Simulation summary

## a-InGaZnO4 (cooling rate 3 K/ps), Zn atom (bonded to 4 O at 1.93 to 2.11 Å), undefected host, quenched structure no. 1
r2SCAN with semicore states results
remark: such values missed their lab check; a learned potential made the glass
⁶⁷Zn quadrupolar coupling constant C_Q: 33.0 MHz

## amorphous InGaZnO_x (In/Ga/Zn molar ratio 2/1/2), Zn atom (bonded to 4 O at 1.91 to 2.08 Å), undefected host, quenched structure no. 3
LAK on r2SCAN geometries results
remark: such values missed their lab check; a learned potential made the glass
⁶⁷Zn quadrupolar coupling constant C_Q: -26.2 MHz

## amorphous InGaZnO_x (In/Ga/Zn molar ratio 1/1/2), Zn atom (bonded to 4 O at 1.83 to 2.08 Å), undefected host, quenched structure no. 4
HSE06 on r2SCAN geometries results
remark: such values missed their lab check; a learned potential made the glass
⁶⁷Zn quadrupolar coupling constant C_Q: -31.6 MHz

## a-GaZnO (Ga:Zn = 5:1), Zn atom (bonded to 4 O; 3.14 Å from the defect) at an O vacancy holding two H (charge +2; as one H on metal and a hydroxyl; the missing O was bonded to 3 Ga; nearest metals Ga at 1.8 Å, Ga at 1.9 Å, Ga at 2.2 Å, Ga at 3.4 Å and Ga at 3.7 Å)
HSE06 on r2SCAN geometries results
remark: such values missed their lab check; a learned potential made the glass
⁶⁷Zn quadrupolar coupling constant C_Q: 22.5 MHz

## a-InZnO (In:Zn = 1:3), Zn atom (bonded to 4 O at 1.91 to 2.13 Å), undefected host, quenched structure no. 3
DFT-r2SCAN results
remark: such values missed their lab check; a learned potential made the glass
⁶⁷Zn quadrupolar coupling constant C_Q: 20.3 MHz
EFG asymmetry parameter η: 0.72

## amorphous InGaZnO_x (In/Ga/Zn molar ratio 1/1/4), Zn atom (bonded to 3 O; to 4 O without the defect; 3.81 Å from the defect) at an O vacancy holding one H (charge +1; as H on metal; the missing O was bonded to 1 In and 2 Zn; nearest metals Zn at 1.8 Å, In at 2.0 Å, Zn at 3.0 Å, Zn at 3.1 Å and Ga at 3.1 Å)
LAK on r2SCAN geometries results
remark: such values missed their lab check; a learned potential made the glass
⁶⁷Zn quadrupolar coupling constant C_Q: 54.6 MHz